ordered Ga0.4Al0.6Sb0.2P0.8 (Cm) by DFT (r2SCAN) => hole mass (harmonic mean over directions) 0.313 m_e, energy of mixing from Ga2Al3Sb5 and Ga2Al3P5 in the Cm structure 22.95 meV/atom